Relaxed structures from a DFT study of one N2 molecule in amorphous Al3O3N

They can include metastable forms, forms that only their symmetry keeps from distorting, and reference structures, such as a clean host or a free molecule. Many lattices were held, and may come from another functional. Learned potentials proposed many of the starting structures, and made any amorphous part.

A cell of the film with one added N2 (48 Al, 18 N and 48 O atoms), relaxed in r2SCAN+rVV10:
114
Lattice="10.8304 -0.0225 -0.1457 -0.0193 10.6242 0.0151 -0.1452 0.0149 10.4436" pbc="T T T"
Al 6.168 1.226 -0.056
Al 8.21 7.214 0.014
O 9.581 3.399 0.078
Al 2.079 8.928 0.127
O 3.62 7.982 0.394
Al 8.906 10.558 0.354
Al 1.395 1.094 0.505
O 7.547 5.417 0.459
Al 0.409 5.94 0.451
O 5.322 10.383 0.534
O 6.975 2.722 0.568
O 9.139 8.743 0.569
Al 5.94 6.029 0.768
O 0.899 7.565 0.751
N 6.543 7.793 0.844
O 4.817 2.049 1.216
Al 3.828 0.585 1.283
N 4.367 5.362 1.493
Al 10.646 8.684 1.617
O 8.13 0.882 1.707
O 1.402 9.632 1.684
Al 10.033 3.586 1.881
O 10.765 5.221 1.871
O 2.31 1.486 1.993
Al 4.602 3.55 2.095
Al 7.164 2.469 2.392
N 2.156 4.895 2.505
Al 6.708 7.992 2.664
O 3.964 10.099 2.718
O 10.009 9.926 2.764
N 8.593 3.485 3.025
Al 3.983 6.421 3.031
O 10.418 7.52 2.971
O 0.195 2.554 3.123
O 6.067 3.884 3.074
Al 2.439 9.218 3.057
Al 8.474 0.01 3.154
Al 0.825 6.363 3.239
O 7.792 6.656 3.155
N 2.025 4.217 3.397
N 2.42 7.387 3.362
Al 1.971 2.246 3.542
O 3.8 2.931 3.613
O 5.313 7.434 3.56
N 7.016 9.552 3.572
O 6.384 1.388 3.78
Al 5.342 10.434 3.793
Al 7.744 4.929 3.916
Al 9.173 7.187 4.139
Al 9.521 2.595 4.375
O 1.568 10.005 4.386
O 9.392 0.817 4.533
Al 10.587 10.035 4.526
Al 4.963 4.037 4.765
N 3.965 5.609 4.752
O 9.213 5.615 4.895
O 0.959 5.882 4.995
N 9.208 8.711 5.149
O 6.507 5.166 5.178
Al 2.547 6.693 5.167
Al 5.511 6.649 5.32
Al 7.51 9.32 5.348
O 2.07 2.013 5.351
N 4.349 10.422 5.397
O 10.567 3.393 5.51
Al 6.58 1.715 5.554
O 7.952 2.826 5.637
Al 3.707 1.454 5.934
O 6.234 8.253 5.939
Al 2.369 9.799 6.037
Al 10.572 5.166 6.071
N 5.061 2.707 6.183
N 7.015 0.132 6.501
N 2.666 8.001 6.473
O 0.501 9.848 6.529
Al 0.945 2.644 6.642
Al 9.997 8.651 6.749
Al 5.448 9.687 6.766
O 5.117 6.395 7.09
N 10.601 6.979 7.192
O 2.885 0.516 7.284
Al 8.119 3.491 7.253
O 9.321 4.728 7.448
O 1.233 4.152 7.525
Al 3.983 7.549 7.773
O 0.311 1.555 7.861
Al 1.417 7.597 7.861
O 9.332 9.799 7.935
Al 8.069 0.419 7.995
Al 5.089 3.115 8.076
O 8.698 2.107 8.232
Al 9.286 6.277 8.232
Al 6.227 5.861 8.32
N 6.746 4.066 8.404
N 4.721 9.157 8.434
Al 0.17 10.503 8.496
O 7.651 6.94 8.596
O 2.705 6.766 8.703
Al 3.778 0.189 8.797
O 5.104 1.467 8.833
O 3.705 3.816 8.843
O 1.125 9.015 8.916
Al 2.01 3.921 9.105
Al 10.251 2.249 9.28
O 7.442 0.262 9.643
O 5.055 6.243 9.602
O 9.604 6.264 9.934
O 1.105 2.703 10.044
N 10.403 0.555 10.106
Al 7.72 3.891 10.095
N 2.657 0.117 10.229
O 1.747 5.221 10.315
Al 3.325 6.179 10.306
Al 5.088 8.758 10.331

A cell of the film with one added N2 (48 Al, 18 N and 48 O atoms), relaxed in r2SCAN+rVV10:
114
Lattice="10.8523 -0.1464 0.0521 -0.1467 10.4098 0.0056 0.0527 0.005 10.5906" pbc="T T T"
Al 4.69 2.746 0.044
Al 7.658 1.582 0.07
N 0.327 4.298 0.175
O 4.05 1.111 0.283
Al 2.408 0.371 0.407
O 9.167 2.37 0.493
N 7.293 5.65 0.514
N 7.203 4.54 0.576
O 5.578 9.627 0.644
N 0.831 1.2 0.792
Al 2.029 4.555 0.808
Al 3.143 7.533 0.849
N 4.796 6.623 0.893
Al 10.173 -0.128 1.048
Al 0.607 7.22 1.096
N 9.836 6.164 1.272
O 7.678 8.169 1.425
O 5.038 3.462 1.646
N 2.931 9.361 1.618
O 7.109 1.755 1.778
N 2.046 6.252 1.804
N -0.076 8.847 1.808
Al 6.141 7.411 1.909
Al 10.219 4.466 2.112
Al 4.849 5.199 2.112
Al 9.204 7.642 2.159
Al 4.676 9.89 2.222
Al 8.81 2.197 2.297
O 2.163 3.577 2.271
Al 1.15 2.169 2.415
O 9.217 0.374 2.454
O 8.478 3.993 2.506
Al 5.84 2.339 2.839
O 10.442 2.691 2.759
O 6.403 5.896 2.772
Al 1.469 9.468 2.863
O 5.506 8.541 3.136
O 1.528 0.809 3.404
O 5.191 0.77 3.411
O 3.85 5.167 3.548
Al 2.02 5.362 3.53
O 0.236 4.998 3.619
Al 7.439 4.807 3.67
O 8.632 8.049 3.826
Al 8.668 9.825 3.874
N 6.167 3.523 4.245
O 7.672 0.522 4.608
N 1.566 9.083 4.648
O 8.795 5.372 4.677
Al 4.474 4.097 4.81
Al 5.641 7.97 4.82
Al 0.884 0.458 5.045
O 8.688 2.849 4.968
Al 10.069 4.044 4.956
O 3.357 2.857 5.115
O 9.895 10.182 5.061
Al 5.909 0.419 5.224
O 6.716 6.667 5.182
Al 8.574 6.983 5.332
O 4.007 7.819 5.335
N 1.924 6.005 5.389
O 0.138 2.151 5.467
Al 9.191 1.258 5.554
Al 1.037 7.648 5.674
Al 7.127 3.091 5.797
Al 3.037 9.253 5.788
O 4.155 0.325 5.911
O 6.189 9.217 5.923
O 10.17 7.523 6.096
O 4.724 5.152 6.187
Al 3.51 6.455 6.397
O 6.337 1.664 6.463
Al 3.133 1.86 6.49
O 1.772 0.638 6.675
N 10.452 4.294 6.802
Al 1.372 4.965 6.833
Al 6.317 5.856 6.788
N 7.3 4.302 7.101
O 8.158 6.703 7.137
Al 0.05 2.629 7.228
N 2.106 8.347 7.204
O 9.132 1.437 7.282
O 1.9 3.28 7.379
Al 9.011 5.133 7.604
O 5.408 7.211 7.583
Al 6.474 8.753 7.712
Al 9.523 7.91 7.776
O 8.23 9.217 7.753
O 4.146 2.417 7.936
N 2.708 5.71 8.021
Al 1.419 9.878 8.02
Al 5.678 1.513 8.079
Al 3.301 3.996 8.43
O 10.597 9.335 8.374
Al 9.423 0.158 8.495
O 5.464 10.184 8.477
Al 2.433 7.37 8.728
O 0.058 1.774 8.799
O 10.092 6.496 8.752
Al 6.967 4.01 8.887
O 5.549 5.066 9.097
O 8.707 4.453 9.247
O 2.549 10.201 9.346
Al 5.336 6.796 9.51
O 6.715 7.965 9.453
N 6.372 2.364 9.593
O 3.938 8.034 9.607
Al 4.365 9.823 9.834
Al 9.976 5.382 10.131
O 3.295 3.793 10.219
N 8.71 -0.02 10.277
O 1.622 7.541 10.258
Al 10.86 2.395 10.409
Al 7.279 9.125 10.606

A cell of the film with one added N2 (48 Al, 18 N and 48 O atoms), relaxed in r2SCAN+rVV10:
114
Lattice="10.8523 -0.1464 0.0521 -0.1467 10.4098 0.0056 0.0527 0.005 10.5906" pbc="T T T"
O 4.109 1.137 0.116
N 0.273 4.333 0.117
Al 2.45 0.443 0.414
O 9.18 2.339 0.443
O 5.596 9.607 0.625
N 0.824 1.223 0.776
Al 1.956 4.623 0.785
N 4.793 6.64 0.871
Al 3.146 7.556 0.852
Al 10.177 -0.12 1.031
Al 0.6 7.24 1.093
N 9.836 6.181 1.326
O 7.694 8.1 1.363
O 5.239 3.492 1.51
N 2.958 9.417 1.644
O 7.134 1.691 1.728
N 2.038 6.304 1.813
N -0.074 8.862 1.792
Al 6.173 7.357 1.857
Al 4.921 5.168 2.007
Al 8.804 2.189 2.232
Al 10.184 4.48 2.152
Al 9.205 7.663 2.165
Al 4.759 9.794 2.232
O 1.911 3.727 2.304
N 3.134 1.729 2.385
Al 1.046 2.168 2.405
O 8.427 3.97 2.383
O 9.235 0.367 2.459
O 6.5 5.82 2.589
Al 5.926 2.312 2.823
O 10.375 2.715 2.792
Al 1.439 9.473 2.867
N 3.911 2.165 3.058
O 5.516 8.423 3.107
O 5.469 0.591 3.431
O 1.281 0.781 3.43
O 3.873 5.081 3.436
Al 1.999 5.338 3.498
Al 7.451 4.766 3.584
O 0.181 5.052 3.672
O 8.635 8.084 3.818
Al 8.712 9.854 3.909
N 6.195 3.51 4.238
O 8.75 5.378 4.631
O 7.743 0.556 4.668
N 1.582 9.082 4.651
Al 4.496 4.105 4.772
Al 5.632 7.965 4.804
O 8.71 2.892 5.035
Al 10.028 4.128 5.015
Al 0.853 0.422 5.112
O 6.706 6.655 5.103
Al 5.988 0.402 5.245
O 3.318 2.926 5.192
O 9.879 10.15 5.169
Al 8.576 6.989 5.293
N 1.95 5.978 5.383
O 4.012 7.833 5.356
Al 9.203 1.281 5.604
O 0.141 2.116 5.55
Al 1.062 7.631 5.661
Al 7.138 3.126 5.825
Al 3.041 9.275 5.805
O 4.187 0.347 5.877
O 6.219 9.186 5.921
O 4.75 5.168 6.133
O 10.187 7.486 6.078
Al 3.525 6.445 6.402
O 6.337 1.688 6.465
Al 3.15 1.851 6.522
O 1.834 0.595 6.684
Al 6.344 5.873 6.708
Al 1.369 4.967 6.846
N 10.418 4.333 6.874
O 8.135 6.737 7.082
N 7.28 4.335 7.157
N 2.114 8.329 7.207
O 9.09 1.471 7.334
Al 0.018 2.656 7.267
O 1.867 3.274 7.42
O 5.417 7.148 7.594
Al 8.967 5.194 7.709
Al 9.523 7.923 7.747
Al 6.488 8.714 7.715
O 8.229 9.22 7.756
O 4.149 2.427 7.966
N 2.723 5.696 8.027
Al 1.426 9.855 8.039
Al 5.699 1.51 8.08
O 10.597 9.329 8.342
Al 9.428 0.155 8.494
Al 3.231 3.969 8.48
O 5.48 10.168 8.455
Al 2.453 7.365 8.731
O 0.071 1.744 8.794
O 10.012 6.511 8.776
Al 6.914 4.049 8.941
O 5.485 4.993 9.303
O 8.505 4.634 9.43
O 6.728 7.92 9.441
O 2.528 10.181 9.371
Al 5.331 6.768 9.536
N 6.426 2.361 9.561
O 3.948 8.043 9.594
Al 4.37 9.841 9.816
Al 9.874 5.436 10.212
O 1.623 7.542 10.25
N 8.724 -0.051 10.269
Al 0.017 2.557 10.33
O 3.233 3.769 10.272
Al 4.807 2.807 10.54
Al 7.729 1.557 10.615
Al 7.293 9.097 10.578

A cell of the film with one added N2 (48 Al, 18 N and 48 O atoms), relaxed in r2SCAN+rVV10:
114
Lattice="10.8523 -0.1464 0.0521 -0.1467 10.4098 0.0056 0.0527 0.005 10.5906" pbc="T T T"
Al 7.562 1.518 0.069
Al 4.547 2.707 0.1
N 0.175 4.284 0.214
O 3.99 1.058 0.341
Al 2.352 0.321 0.414
O 9.13 2.254 0.441
O 5.567 9.613 0.641
N 0.784 1.159 0.804
Al 1.917 4.548 0.788
Al 3.103 7.493 0.843
N 4.768 6.59 0.85
Al 9.992 10.244 1.008
Al 0.57 7.196 1.102
N 9.804 6.152 1.368
O 7.656 8.068 1.369
N 2.919 9.303 1.602
O 4.99 3.413 1.667
O 7.049 1.71 1.772
N 2.004 6.227 1.8
N -0.099 8.835 1.804
Al 6.124 7.342 1.868
Al 4.841 5.153 2.051
Al 8.768 2.136 2.213
Al 10.174 4.415 2.15
Al 9.176 7.631 2.169
Al 4.658 9.847 2.22
O 9.079 0.294 2.335
O 2.096 3.577 2.257
Al 1.112 2.148 2.408
O 8.429 3.914 2.391
O 6.459 5.784 2.588
O 10.373 2.597 2.764
Al 1.469 9.445 2.845
Al 5.806 2.298 2.855
O 5.493 8.47 3.105
O 1.668 0.806 3.331
O 5.206 0.704 3.442
O 3.854 5.17 3.514
Al 1.992 5.32 3.515
Al 7.456 4.74 3.574
O 0.219 4.916 3.642
O 8.599 8.023 3.822
Al 8.653 9.794 3.802
N 6.184 3.501 4.242
O 7.712 0.468 4.639
O 8.782 5.281 4.635
N 1.608 9.108 4.64
O 10.025 10.247 4.74
Al 4.482 4.09 4.763
Al 5.628 7.948 4.796
Al 0.976 0.517 4.95
O 3.44 2.784 5.028
Al 10.122 3.937 5.031
O 8.676 2.82 5.144
O 6.696 6.623 5.102
Al 5.915 0.404 5.251
O 0.233 2.292 5.274
Al 8.591 6.9 5.285
Al 9.291 1.215 5.424
N 1.881 5.997 5.389
O 4.006 7.786 5.353
Al 1.039 7.677 5.661
Al 7.087 3.107 5.838
Al 3.062 9.235 5.799
O 6.152 9.186 5.927
O 4.139 0.324 5.97
O 10.166 7.506 6.067
O 4.7 5.118 6.174
Al 3.47 6.406 6.368
O 6.365 1.634 6.498
Al 3.177 1.927 6.491
O 1.681 0.791 6.677
Al 6.323 5.85 6.706
N 10.418 4.214 6.906
Al 1.325 4.976 6.887
O 9.739 0.939 7.06
Al 0.349 2.426 7.136
O 8.16 6.619 7.063
N 7.189 4.283 7.218
N 2.057 8.431 7.194
O 2.023 3.336 7.27
O 5.425 7.148 7.575
Al 8.931 5.093 7.734
Al 6.429 8.71 7.717
O 8.2 9.077 7.712
Al 9.521 7.784 7.758
O 4.182 2.462 7.933
N 2.671 5.773 8.018
Al 1.347 9.964 8.024
Al 5.675 1.533 8.122
N 8.311 2.029 8.356
Al 9.391 -0.083 8.453
Al 3.469 4.138 8.461
O 10.596 9.17 8.469
O 5.482 10.19 8.509
N 9.045 2.82 8.673
Al 2.383 7.437 8.709
O 0.337 1.772 8.809
O 10.02 6.374 8.778
Al 6.709 4.105 9.009
O 5.188 4.996 9.119
O 2.523 10.204 9.338
Al 5.249 6.784 9.5
O 6.664 7.907 9.45
O 8.196 4.885 9.569
O 3.908 8.049 9.577
N 6.232 2.411 9.706
Al 4.333 9.825 9.845
N 8.662 -0.091 10.214
O 3.168 3.752 10.229
Al 9.753 5.406 10.275
O 1.594 7.525 10.263
Al 10.863 2.362 10.395
Al 7.241 9.066 10.592

A cell of the film with one added N2 (48 Al, 18 N and 48 O atoms), relaxed in r2SCAN+rVV10:
114
Lattice="10.8523 -0.1464 0.0521 -0.1467 10.4098 0.0056 0.0527 0.005 10.5906" pbc="T T T"
Al 7.609 1.573 0.055
Al 4.61 2.8 0.115
N 0.258 4.328 0.209
O 9.126 2.366 0.434
Al 2.366 0.422 0.514
O 3.992 1.167 0.454
O 5.62 9.681 0.538
Al 1.969 4.594 0.826
N 0.797 1.258 0.852
N 4.79 6.698 0.889
Al 3.137 7.548 0.869
Al 10.184 -0.111 1.069
Al 0.612 7.247 1.099
N 9.831 6.215 1.307
O 7.694 8.156 1.409
N 2.961 9.364 1.626
O 5.041 3.494 1.675
O 7.104 1.747 1.764
N 2.034 6.277 1.815
N -0.052 8.875 1.829
Al 6.159 7.42 1.872
Al 4.894 5.232 2.048
Al 10.181 4.499 2.134
Al 8.793 2.22 2.238
Al 9.215 7.675 2.174
Al 4.719 9.932 2.174
O 2.124 3.637 2.313
O 8.44 4.003 2.397
O 9.197 0.387 2.455
Al 1.123 2.214 2.464
O 6.513 5.857 2.551
Al 5.857 2.352 2.834
O 10.399 2.71 2.786
Al 1.505 9.477 2.869
O 5.53 8.544 3.099
O 1.599 0.835 3.391
O 5.277 0.759 3.394
O 3.889 5.216 3.503
Al 2.026 5.341 3.508
Al 7.448 4.821 3.594
O 0.228 5.019 3.626
O 8.655 8.065 3.846
Al 8.717 9.839 3.89
N 6.187 3.557 4.222
O 8.804 5.356 4.626
N 1.622 9.097 4.642
O 7.746 0.528 4.67
Al 4.467 4.087 4.732
Al 5.67 7.911 4.76
Al 0.975 0.52 5.035
O 3.345 2.84 5.022
O 8.683 2.876 4.996
Al 10.084 4.041 4.974
O 10.002 10.223 5
O 6.688 6.532 5.052
Al 6.001 0.347 5.232
Al 8.612 6.951 5.297
O 4.06 7.759 5.349
O 0.203 2.253 5.405
N 1.919 5.985 5.385
Al 9.29 1.302 5.486
Al 1.094 7.649 5.621
O 4.219 0.252 5.757
Al 7.115 3.103 5.791
Al 3.105 9.198 5.759
O 6.361 9.078 5.873
O 10.237 7.435 6.088
O 4.683 5.088 6.15
O 6.216 1.722 6.41
Al 3.319 1.786 6.36
Al 3.497 6.392 6.379
O 1.865 0.725 6.664
Al 6.27 5.741 6.669
N 10.35 4.33 6.842
Al 1.274 5.038 6.877
O 8.051 6.718 7.053
O 9.355 1.363 7.202
Al 0.073 2.648 7.234
N 7.24 4.254 7.199
N 2.139 8.388 7.191
O 1.755 3.395 7.463
O 5.499 7.08 7.585
Al 6.956 8.228 7.575
Al 8.922 5.156 7.694
O 8.566 9.051 7.705
O 4.09 2.635 7.801
Al 9.891 7.92 7.794
N 2.692 5.762 8.016
Al 1.559 9.963 8.018
Al 5.58 1.758 8.1
N 6.609 10.095 8.186
N 7.358 0.644 8.323
O 4.885 0.173 8.384
Al 3.144 4.021 8.449
O -0.064 9.504 8.402
Al 9.576 0.149 8.513
O 10.091 6.448 8.748
Al 2.482 7.423 8.726
O 0.074 1.789 8.834
Al 6.863 4.108 9.034
O 5.485 5.09 9.346
O 8.491 4.671 9.436
O 6.86 7.857 9.443
Al 5.354 6.832 9.531
O 2.44 10.207 9.496
O 3.979 8.085 9.566
N 6.261 2.472 9.709
Al 4.246 9.887 9.878
O 3.194 3.794 10.24
Al 9.886 5.427 10.219
N 8.789 -0.059 10.293
O 1.65 7.533 10.258
Al 10.845 2.417 10.433
Al 7.34 9.09 10.576

A cell of the film with one added N2 (48 Al, 18 N and 48 O atoms), relaxed in r2SCAN+rVV10:
114
Lattice="10.8685 0.0318 0.322 0.03 10.8034 -0.1693 0.3227 -0.1764 10.2041" pbc="T T T"
Al 1.355 10.218 -0.116
Al 0.629 1.995 0.175
O 0.352 8.605 0.189
Al 6.087 8.922 0.335
Al 3.523 8.378 0.383
Al 9.294 10.264 0.435
O 7.801 0.483 0.475
Al 8.396 2.179 0.539
O 2.667 4.526 0.563
Al 1.635 6.024 0.58
Al 7.15 4.749 0.668
N 10.619 5.917 0.986
N 9.934 2.876 1.12
O 4.584 9.632 1.052
Al 5.512 2.004 1.514
N 7.055 3.094 1.507
N 2.459 7.347 1.599
O 7.6 6.132 1.669
O 1.478 10.128 1.741
Al 0.821 8.42 1.936
N 6.932 8.766 1.934
N 1.301 2.376 2.043
Al 2.652 3.596 2.045
O 9.444 10.245 2.18
O 4.286 3.005 2.425
Al 9.323 6.108 2.397
Al 5.459 9.632 2.652
O 5.474 0.701 2.774
Al 6.412 7.04 2.793
Al 1.623 0.798 2.912
O 5.224 5.577 2.919
Al 10.473 3.157 3.018
Al 3.573 6.518 3.013
N 10.061 7.723 2.962
Al 8.442 8.884 2.999
Al 7.879 3.152 3.149
O 9.08 4.5 3.085
O 2.477 4.975 3.173
O 4.758 7.972 3.169
O 9.113 1.956 3.463
Al 5.031 3.986 3.749
Al 9.658 0.346 3.903
O 2.926 0.405 4.034
O 7.674 7.403 4.016
Al 4.601 0.628 4.342
N 0.431 0.653 4.348
O 6.506 3.018 4.274
N 0.153 3.742 4.434
O 5.449 9.9 4.519
O 0.858 8.621 4.558
N 8.932 9.755 4.656
Al 10.025 8.212 4.764
Al 1.997 4.388 4.884
O 3.418 6.84 4.868
Al 4.627 8.36 5.112
Al 1.687 10.294 5.051
N 4.014 4.247 5.251
N 8.066 4.937 5.315
Al 0.447 2.176 5.426
O 3.031 9.19 5.449
O 5.791 6.942 5.466
Al 1.932 7.567 5.516
N 6.997 4.896 5.643
O 4.876 1.644 5.716
Al 10.341 5.181 5.777
O 9.452 6.896 5.836
O 2.067 2.713 5.857
N 1.188 5.785 5.9
Al 7.494 7.31 5.861
O 8.294 1.562 5.954
Al 6.58 2.08 5.992
Al 4.544 5.814 5.998
Al 8.241 10.511 6.189
Al 3.714 2.833 6.382
O 7.303 8.956 6.595
O 1.476 10.521 6.853
O 4.651 8.451 7.028
O 9.451 4.342 7.162
O 6.714 0.456 7.342
O 10.462 1.799 7.277
O 1.849 7.932 7.252
Al 8.833 2.624 7.389
O 6.792 3.173 7.357
Al 3.021 9.32 7.437
Al 5.719 9.775 7.393
Al 1.213 6.382 7.631
O 9.316 10.052 7.617
O 4.671 5.603 7.692
O 4.172 -0.076 7.911
N 7.567 6.805 7.941
Al 10.804 0.249 8.134
N 3.889 2.917 8.219
Al 8.226 8.616 8.233
Al 8.912 5.623 8.258
O 10.425 6.538 8.58
Al 5.672 3.258 8.75
Al 5.908 6.255 8.688
O 8.391 1.99 8.976
Al 2.687 4.027 9.023
O 2.142 5.74 8.959
O 6.754 9.569 8.989
Al 3.962 1.204 9.073
Al 7.11 0.676 9.17
O 1.076 3.291 9.184
O 2.95 9.047 9.326
O 8.886 4.628 9.732
O 6.187 4.712 9.67
N 5.626 1.626 9.859
O 9.088 8.493 9.86
N 10.985 0.2 9.982
O 2.534 0.904 10.029
O 5.372 7.37 9.97
Al 10.396 7.287 10.189
Al 10.541 4.159 10.308

A cell of the film with one added N2 (48 Al, 18 N and 48 O atoms), relaxed in r2SCAN+rVV10:
114
Lattice="10.8685 0.0318 0.322 0.03 10.8034 -0.1693 0.3227 -0.1764 10.2041" pbc="T T T"
Al 1.321 10.179 -0.019
Al 0.675 1.983 0.277
O 0.403 8.548 0.318
Al 6.15 8.958 0.336
O 7.866 0.5 0.521
Al 3.592 8.434 0.469
Al 9.315 10.233 0.494
Al 8.451 2.193 0.554
O 2.718 4.473 0.628
Al 1.697 6.012 0.617
Al 7.248 4.799 0.692
O 4.697 9.762 1.035
N 10.672 5.916 1.068
N 9.973 2.906 1.199
Al 5.697 2.035 1.406
N 7.157 3.163 1.539
N 2.548 7.304 1.581
O 1.494 10.106 1.749
O 7.69 6.144 1.763
N 7.029 8.796 1.95
N 1.357 2.32 2.136
Al 2.74 3.542 2.122
Al 0.95 8.392 2.177
O 9.55 10.24 2.206
O 4.289 2.691 2.483
Al 9.428 6.127 2.521
Al 5.668 9.831 2.649
O 5.918 0.821 2.718
Al 6.465 7.151 2.807
Al 1.697 0.694 2.951
O 5.295 5.697 2.994
Al 3.617 6.528 3.045
O 4.675 8.14 3.033
Al 8.547 8.926 3.032
Al 10.556 3.133 3.079
Al 7.981 3.214 3.201
O 2.545 4.945 3.219
N 10.099 7.721 3.219
O 9.187 4.542 3.291
O 3.288 0.223 3.547
O 9.18 1.972 3.525
Al 4.574 1.382 3.722
Al 9.714 0.359 3.915
O 1.912 8.635 3.886
Al 3.642 9.223 4.089
O 7.537 7.491 4.186
N 0.549 0.511 4.43
O 6.687 3.219 4.434
Al 5.558 4.61 4.407
N 0.282 3.583 4.489
O 5.307 10.032 4.456
N 8.839 9.885 4.602
Al 2.072 4.301 4.906
O 3.489 6.955 4.913
Al 9.588 8.122 5.106
Al 1.208 9.923 5.321
N 4.003 4.31 5.37
Al 1.752 7.378 5.358
O 4.85 1.649 5.528
Al 0.58 2.056 5.493
O 6.115 5.839 5.592
O 0.242 8.427 5.588
O 9.257 6.375 5.723
O 3.151 9.78 5.714
Al 10.364 4.982 5.754
Al 6.686 2.066 5.943
O 2.217 2.551 5.852
N 1.194 5.663 5.918
O 8.379 1.561 6.044
Al 7.503 6.889 5.969
Al 4.385 5.924 6.146
Al 4.833 -0.093 6.248
Al 8.191 10.442 6.185
Al 3.797 2.879 6.456
N 5.653 8.304 6.52
O 8.218 8.537 6.523
O 6.511 0.262 6.873
O 9.401 4.259 7.121
O 2.219 7.794 7.114
O 1.215 10.335 7.108
O 6.667 3.146 7.295
N 4.894 8.407 7.338
O 10.576 1.82 7.354
Al 8.927 2.579 7.404
Al 1.31 6.376 7.621
Al 2.763 9.453 7.578
O 4.009 0.009 7.836
O 4.544 5.934 7.846
O 9.008 10.431 7.861
N 7.524 6.686 8.067
Al 8.97 5.589 8.208
Al 10.65 0.328 8.322
N 3.952 2.913 8.29
Al 8.238 8.5 8.298
O 10.501 6.538 8.559
Al 5.773 3.145 8.79
Al 5.913 6.179 8.856
O 8.372 2.039 8.989
O 2.125 5.675 8.997
O 6.892 9.485 8.993
Al 7.292 0.466 9.106
Al 2.713 3.978 9.1
Al 4.013 1.17 9.15
O 1.108 3.247 9.252
O 2.951 9.067 9.37
O 6.205 4.623 9.738
O 8.969 4.655 9.74
N 5.751 1.513 9.796
O 9.209 8.469 9.853
N 10.985 0.223 10.114
O 2.566 0.886 10.076
O 5.434 7.367 10.103
Al 10.486 7.249 10.213
Al 10.599 4.172 10.37

A cell of the film with one added N2 (48 Al, 18 N and 48 O atoms), relaxed in r2SCAN+rVV10:
114
Lattice="10.8685 0.0318 0.322 0.03 10.8034 -0.1693 0.3227 -0.1764 10.2041" pbc="T T T"
Al 1.363 10.189 -0.064
Al 0.662 1.981 0.231
O 0.4 8.598 0.239
Al 6.003 8.939 0.315
Al 3.486 8.328 0.373
O 7.818 0.491 0.458
Al 9.298 10.267 0.453
Al 8.404 2.181 0.574
O 2.695 4.467 0.581
Al 1.652 5.966 0.591
Al 7.157 4.723 0.656
N 10.65 5.856 1.013
O 4.504 9.623 1.058
N 9.946 2.889 1.162
Al 5.56 2.013 1.514
N 7.093 3.105 1.566
N 2.473 7.292 1.576
O 7.579 6.089 1.68
O 1.507 10.103 1.798
N 6.865 8.78 1.885
N 1.331 2.35 2.07
Al 2.695 3.563 2.075
Al 0.852 8.359 2.08
O 9.379 10.338 2.201
Al 9.298 6.079 2.349
O 4.345 3.005 2.479
Al 5.404 9.625 2.64
N 9.853 7.776 2.709
O 5.537 0.702 2.768
Al 6.39 7.055 2.762
Al 1.652 0.775 2.939
O 5.184 5.619 2.865
Al 10.512 3.157 3.029
Al 3.543 6.518 3.001
Al 8.355 8.957 2.958
Al 7.938 3.253 3.207
O 9.135 4.568 3.235
O 2.49 4.952 3.184
O 4.718 7.984 3.19
O 9.139 1.997 3.532
Al 5.043 4.088 3.769
Al 9.678 0.355 3.939
O 7.551 7.559 4.013
O 0.899 8.084 3.995
O 2.992 0.566 4.099
Al 4.691 0.685 4.331
N 0.471 0.634 4.404
O 6.611 3.366 4.373
N 0.222 3.706 4.425
Al 9.968 8.05 4.534
O 5.388 9.9 4.517
N 8.992 9.737 4.689
Al 2.008 4.376 4.894
O 3.413 6.833 4.886
Al 4.581 8.33 5.066
Al 1.871 10.62 5.199
N 3.986 4.248 5.274
Al 0.436 2.2 5.45
Al 1.863 7.541 5.412
O 2.857 9.186 5.372
O 9.322 6.661 5.545
O 5.815 6.755 5.478
O 4.981 1.736 5.662
Al 10.318 5.125 5.696
Al 7.471 7.232 5.826
O 8.248 1.612 5.949
Al 6.625 2.34 5.901
O 2.088 2.619 5.901
N 1.141 5.751 5.905
Al 4.484 5.805 6.056
Al 8.186 10.558 6.195
Al 3.74 2.819 6.394
O 7.346 8.922 6.598
N 10.83 8.641 6.658
O 4.64 8.475 6.907
O 9.309 4.38 7.013
O 1.453 10.594 6.955
O 1.972 7.823 7.221
O 6.677 0.45 7.343
O 10.439 1.914 7.299
N 9.977 8.388 7.335
Al 8.768 2.68 7.39
O 6.801 3.283 7.35
Al 5.718 9.78 7.355
Al 3.022 9.271 7.465
Al 1.254 6.306 7.641
O 4.607 5.618 7.748
O 9.113 10.418 7.792
O 4.144 -0.098 7.885
N 7.56 6.777 7.959
Al 10.755 0.411 8.223
N 3.924 2.876 8.226
Al 8.909 5.597 8.238
Al 8.181 8.589 8.268
Al 5.906 6.212 8.702
O 10.468 6.448 8.65
Al 5.708 3.208 8.765
O 8.368 2.083 9.009
Al 2.721 3.972 9.044
O 2.16 5.674 8.978
O 6.716 9.541 8.98
Al 7.202 0.642 9.116
Al 3.993 1.163 9.093
O 1.1 3.238 9.199
O 2.945 9.027 9.314
O 8.904 4.605 9.717
O 6.178 4.678 9.687
N 5.672 1.589 9.863
O 9.125 8.5 9.862
N 11.003 0.215 10.042
O 5.344 7.359 9.953
O 2.57 0.876 10.068
Al 10.565 4.136 10.298
Al 10.415 7.282 10.288
